Relaxed structures from a DFT study of HCO adsorbed on Mo(110) precovered with 6.2 I per nm²

They can include metastable forms and reference structures, such as a clean host or a free molecule. Learned potentials proposed many of the starting structures, and made any amorphous part.

A slab (CHI7Mo64O), relaxed in rev-vdW-DF2 with the first 32 atoms held:
74
Lattice="10.9074 0 0 -3.6358 10.2836 0 0 0 22.5" pbc="T T F"
Mo 0 0 6
Mo 2.727 0 6
Mo 5.454 0 6
Mo 8.181 0 6
Mo -0.909 2.571 6
Mo 1.818 2.571 6
Mo 4.545 2.571 6
Mo 7.272 2.571 6
Mo -1.818 5.142 6
Mo 0.909 5.142 6
Mo 3.636 5.142 6
Mo 6.363 5.142 6
Mo -2.727 7.713 6
Mo 0 7.713 6
Mo 2.727 7.713 6
Mo 5.454 7.713 6
Mo 0.909 1.285 8.226
Mo 3.636 1.285 8.226
Mo 6.363 1.285 8.226
Mo 9.089 1.285 8.226
Mo 0 3.856 8.226
Mo 2.727 3.856 8.226
Mo 5.454 3.856 8.226
Mo 8.181 3.856 8.226
Mo -0.909 6.427 8.226
Mo 1.818 6.427 8.226
Mo 4.545 6.427 8.226
Mo 7.272 6.427 8.226
Mo -1.818 8.998 8.226
Mo 0.909 8.998 8.226
Mo 3.636 8.998 8.226
Mo 6.363 8.998 8.226
Mo -0.888 2.573 10.434
Mo 6.375 5.134 10.444
Mo 2.712 7.67 10.402
Mo 8.169 0.009 10.451
Mo 1.826 2.568 10.468
Mo 4.535 2.58 10.457
Mo 7.271 2.558 10.491
Mo -1.821 5.149 10.452
Mo 0.888 5.143 10.454
Mo 3.638 5.134 10.468
Mo -0.005 7.713 10.461
Mo 5.447 7.717 10.487
Mo 8.156 7.731 10.468
Mo -0.892 10.276 10.457
Mo 1.826 10.279 10.478
Mo 7.268 10.282 10.485
Mo 2.671 3.894 12.543
Mo 8.247 3.881 12.52
Mo -0.958 6.479 12.529
Mo 0.974 1.253 12.562
Mo 6.334 1.329 12.606
Mo 4.611 6.37 12.56
Mo 0.977 8.962 12.561
Mo 6.285 9.085 12.618
Mo -0.013 3.842 12.734
Mo 1.81 6.43 12.735
Mo 7.253 6.444 12.745
Mo 3.582 8.903 12.727
Mo -1.832 9.022 12.745
Mo 3.676 1.279 12.758
Mo 9.139 1.334 12.759
Mo 5.467 3.859 12.758
O 7.639 1.161 14.24
C 4.484 10.13 14.18
I -0.096 1.954 15.02
I 3.687 3.182 14.984
I 7.21 4.466 14.994
I 0.06 5.72 14.965
I 3.526 7.116 14.996
I 7.446 8.236 15.001
I 0.014 9.722 15.008
H 4.88 9.836 15.164

A slab (CHI7Mo64O), relaxed in rev-vdW-DF2 with the first 32 atoms held:
74
Lattice="10.9074 0 0 -3.6358 10.2836 0 0 0 22.5" pbc="T T F"
Mo 0 0 6
Mo 2.727 0 6
Mo 5.454 0 6
Mo 8.181 0 6
Mo -0.909 2.571 6
Mo 1.818 2.571 6
Mo 4.545 2.571 6
Mo 7.272 2.571 6
Mo -1.818 5.142 6
Mo 0.909 5.142 6
Mo 3.636 5.142 6
Mo 6.363 5.142 6
Mo -2.727 7.713 6
Mo 0 7.713 6
Mo 2.727 7.713 6
Mo 5.454 7.713 6
Mo 0.909 1.285 8.226
Mo 3.636 1.285 8.226
Mo 6.363 1.285 8.226
Mo 9.089 1.285 8.226
Mo 0 3.856 8.226
Mo 2.727 3.856 8.226
Mo 5.454 3.856 8.226
Mo 8.181 3.856 8.226
Mo -0.909 6.427 8.226
Mo 1.818 6.427 8.226
Mo 4.545 6.427 8.226
Mo 7.272 6.427 8.226
Mo -1.818 8.998 8.226
Mo 0.909 8.998 8.226
Mo 3.636 8.998 8.226
Mo 6.363 8.998 8.226
Mo 8.179 0.019 10.438
Mo -0.89 2.558 10.45
Mo 0.891 5.138 10.438
Mo 5.454 0 10.489
Mo 1.82 2.571 10.461
Mo 4.536 2.579 10.451
Mo 7.267 2.574 10.469
Mo 3.646 5.138 10.469
Mo 6.384 5.126 10.459
Mo 9.086 5.145 10.469
Mo 0 7.713 10.489
Mo 2.723 7.716 10.465
Mo 5.461 7.704 10.469
Mo 8.17 7.718 10.45
Mo -3.635 10.282 10.462
Mo -0.898 10.276 10.45
Mo 0.967 1.245 12.524
Mo 8.25 3.808 12.548
Mo 6.318 1.352 12.578
Mo 2.681 3.871 12.557
Mo -0.988 6.448 12.578
Mo 4.562 6.415 12.589
Mo 0.901 9.002 12.594
Mo 6.334 9.037 12.557
Mo 3.667 1.271 12.73
Mo 9.078 1.278 12.732
Mo 0.004 3.87 12.732
Mo 1.804 6.311 12.706
Mo -1.795 8.972 12.73
Mo 3.741 9.05 12.705
Mo 5.448 3.875 12.77
Mo 7.252 6.426 12.772
O 2.214 8.076 14.007
C 3.36 7.264 14.118
I 7.375 0.515 15.018
I -0.075 1.981 14.956
I 3.72 3.303 15.025
I 7.265 4.504 14.993
I 0.154 5.731 15.017
I 7.215 8.246 15.026
I -0.275 9.835 15.035
H 3.591 7.101 15.185

A slab (CHI7Mo64O), relaxed in rev-vdW-DF2 with the first 32 atoms held:
74
Lattice="10.9074 0 0 -3.6358 10.2836 0 0 0 22.5" pbc="T T F"
Mo 0 0 6
Mo 2.727 0 6
Mo 5.454 0 6
Mo 8.181 0 6
Mo -0.909 2.571 6
Mo 1.818 2.571 6
Mo 4.545 2.571 6
Mo 7.272 2.571 6
Mo -1.818 5.142 6
Mo 0.909 5.142 6
Mo 3.636 5.142 6
Mo 6.363 5.142 6
Mo -2.727 7.713 6
Mo 0 7.713 6
Mo 2.727 7.713 6
Mo 5.454 7.713 6
Mo 0.909 1.285 8.226
Mo 3.636 1.285 8.226
Mo 6.363 1.285 8.226
Mo 9.089 1.285 8.226
Mo 0 3.856 8.226
Mo 2.727 3.856 8.226
Mo 5.454 3.856 8.226
Mo 8.181 3.856 8.226
Mo -0.909 6.427 8.226
Mo 1.818 6.427 8.226
Mo 4.545 6.427 8.226
Mo 7.272 6.427 8.226
Mo -1.818 8.998 8.226
Mo 0.909 8.998 8.226
Mo 3.636 8.998 8.226
Mo 6.363 8.998 8.226
Mo 1.833 2.566 10.447
Mo 9.093 5.114 10.428
Mo -0.028 7.733 10.449
Mo 2.723 0.003 10.469
Mo 10.897 0.012 10.466
Mo -0.907 2.57 10.467
Mo 4.545 2.578 10.463
Mo 7.253 2.573 10.455
Mo 0.909 5.139 10.471
Mo 6.358 5.144 10.466
Mo 3.622 5.157 10.455
Mo -2.724 7.705 10.48
Mo 2.731 7.712 10.461
Mo 5.467 7.707 10.457
Mo 1.833 10.265 10.455
Mo 4.548 10.282 10.467
Mo 3.702 1.282 12.507
Mo 7.302 6.387 12.543
Mo 3.683 8.973 12.546
Mo 9.025 1.323 12.551
Mo 0.064 3.806 12.553
Mo 5.403 3.905 12.551
Mo 1.747 6.497 12.555
Mo -1.877 9.07 12.614
Mo 8.188 3.877 12.734
Mo 0.914 8.965 12.746
Mo 0.889 1.322 12.771
Mo 6.364 1.288 12.751
Mo 2.736 3.867 12.759
Mo -0.899 6.447 12.767
Mo 4.547 6.43 12.752
Mo 6.375 9.008 12.768
C -1.145 7.816 14.336
O -0.571 9.048 14.31
I 10.047 0.625 15.008
I 2.673 1.966 14.973
I 6.441 3.146 14.986
I -0.994 4.62 14.972
I 2.794 5.737 14.978
I 6.282 7.129 15
I 2.575 9.636 14.999
H -1.655 7.644 15.303

A slab (CHI7Mo64O), relaxed in rev-vdW-DF2 with the first 32 atoms held:
74
Lattice="10.9074 0 0 -3.6358 10.2836 0 0 0 22.5" pbc="T T F"
Mo 0 0 6
Mo 2.727 0 6
Mo 5.454 0 6
Mo 8.181 0 6
Mo -0.909 2.571 6
Mo 1.818 2.571 6
Mo 4.545 2.571 6
Mo 7.272 2.571 6
Mo -1.818 5.142 6
Mo 0.909 5.142 6
Mo 3.636 5.142 6
Mo 6.363 5.142 6
Mo -2.727 7.713 6
Mo 0 7.713 6
Mo 2.727 7.713 6
Mo 5.454 7.713 6
Mo 0.909 1.285 8.226
Mo 3.636 1.285 8.226
Mo 6.363 1.285 8.226
Mo 9.089 1.285 8.226
Mo 0 3.856 8.226
Mo 2.727 3.856 8.226
Mo 5.454 3.856 8.226
Mo 8.181 3.856 8.226
Mo -0.909 6.427 8.226
Mo 1.818 6.427 8.226
Mo 4.545 6.427 8.226
Mo 7.272 6.427 8.226
Mo -1.818 8.998 8.226
Mo 0.909 8.998 8.226
Mo 3.636 8.998 8.226
Mo 6.363 8.998 8.226
Mo 10.901 0.006 10.445
Mo 1.844 2.553 10.439
Mo 3.616 5.164 10.44
Mo 8.18 0.004 10.466
Mo 4.534 2.565 10.48
Mo 7.258 2.584 10.457
Mo 9.984 2.581 10.461
Mo -1.805 5.133 10.451
Mo 0.909 5.15 10.464
Mo 6.364 5.139 10.468
Mo -0.019 7.721 10.45
Mo 2.727 7.721 10.467
Mo 5.472 7.703 10.456
Mo 8.179 7.708 10.468
Mo -0.897 10.271 10.455
Mo 1.821 10.281 10.481
Mo 0.061 3.817 12.521
Mo 7.328 6.387 12.543
Mo -1.862 9.034 12.548
Mo 0.892 1.253 12.643
Mo 9.038 1.325 12.577
Mo 5.377 3.897 12.558
Mo 1.758 6.481 12.552
Mo 3.714 8.958 12.551
Mo 3.621 1.252 12.652
Mo 6.39 1.299 12.738
Mo 4.527 6.413 12.748
Mo 0.903 8.989 12.742
Mo 6.371 9.019 12.746
Mo 2.757 3.842 12.787
Mo 8.183 3.845 12.759
Mo -0.904 6.436 12.759
C 2.725 2.361 14.365
O 3.618 1.468 14.73
I 10.296 0.645 14.982
I 6.433 3.193 14.984
I -0.969 4.553 14.97
I 2.771 5.663 14.995
I 6.263 7.151 14.968
I -0.843 8.333 14.998
I 2.661 9.712 14.965
H 1.89 2.496 15.087
